First-principles data

Q: What does RPBE//rev-vdW-DF2 give for the reaction CH3OH* → CH2OH* + H* on Rh(211) precovered with 9.4 CO per nm² (1.07 nm² cell) (remark: not checked against measurements)?
A: The energy of reaction with all species adsorbed separately is 1.01 eV.

Q: What does rev-vdW-DF2 give for the RuCl4 + AlH2 → AlH2Cl + RuCl3 reaction with all species adsorbed on Al/Ru-terminated RuAl(110) (remark: this method puts whole depositions too far uphill)?
A: The energy of reaction with all species adsorbed separately is -0.49 eV.

Q: What does r²SCAN+rVV10//rev-vdW-DF2 give for CH2CCHC* → CHCCHC* + H* on Al/Cu-terminated θ-CuAl2(101) (remark: not checked against measurements)?
A: The energy of reaction with all species adsorbed separately is 0.60 eV.

Task: estimate the r²SCAN+rVV10 result for the reaction PH2* → PH* + H* (decomposition of an adsorbed fragment; the group's H moves to a surface Ge atom that is two bonds from its site, and its P atom bonds to a surface Ge atom that is two bonds from its site) at the two atoms of one dimer (Ge-PH2 and Ge-H) on otherwise clean Ge(001)-2x1 strained in plane by −1.5% (in-plane supercell area 2.48 nm²) (remark: not checked against measurements).
Answer: reaction energy into the product at the optimal site identified -0.03 eV

Q: What does optB88-vdW//rev-vdW-DF2 give for the reaction TiO(CH3CH(CH3)O)3* → Ti(CH3CH(CH3)O)3* + O* on N/Ti-terminated TiN(100) (remark: this method puts whole depositions too far uphill)?
A: The energy of reaction with all species adsorbed separately is 1.89 eV.

Task: estimate the RPBE//rev-vdW-DF2 result for Ni(CH2CHCH2)(CH2CHCH)* → Ni(CH2CHCH2)* + CH2CHCH* on Al-terminated Ni2Al3(10-11) (remark: this method puts whole depositions too far uphill).
Answer: energy of reaction with all species adsorbed separately -0.16 eV

Q: What does r²SCAN+rVV10//rev-vdW-DF2 give for the reaction CH3CH2C* → CH3CHC* + H* on Ir(100) (remark: not checked against measurements)?
A: The energy of reaction with all species adsorbed separately is -0.12 eV.

Q: What does optB88-vdW//rev-vdW-DF2 give for SiCl4* → SiCl3* + Cl* on Ni(111) (remark: not checked against measurements)?
A: The energy of reaction with all species adsorbed separately is -1.42 eV.